In₃Cu₃Pd₄Ni₂ (No. 156), at 3 GPa by AM05 (remark: doubtful: the average over energy may be far from the value at the Fermi level itself, and can even change the other way) → N(E) within ~0.4 eV of EF 0.565 states/eV per atom
CoPd3Ni3 (R3m) by r²SCAN → atomic volume 12.7 A^3/atom
Re₆V₅Si (No. 65) by MACE-MPA-0 (machine-learned potential) → atomic volume 13.9 A^3/atom
TiV2Ga3 (Cmmm) by MACE-MPA-0 (machine-learned potential) → formation energy -0.30 eV/atom